Simulation summary

Crystal; Symmetry; Functional; Minimum optical phonon frequency ω_min at the Γ point (imaginary modes negative) [cm-1]
cubic Y₂MgSe₄; Fd3̄m, cubic; PBE; 47.38